monoclinic AgO
functional: r²SCAN
BTE-calculated LTC along the a axis at room temperature using r2SCAN: 6.72 W/(m K)
b-axis lattice thermal conductivity at room temperature from the Boltzmann transport equation with r2SCAN: 5.30 W/(m K)
κL,c(300 K) from DFT (r2SCAN) + phonon BTE: 8.22 W/(m K)
cutoff MFP giving half of the total lattice thermal conductivity at room temperature by the BTE with the r2SCAN meta-GGA: 11.8 nm
average LTC at room temperature excluding isotope scattering, from r2SCAN Boltzmann transport calculations: 6.69 W/(m K)
four-phonon contribution to the total scattering rate of heat-carrying phonons at room temperature (BTE, r2SCAN): 13.9 %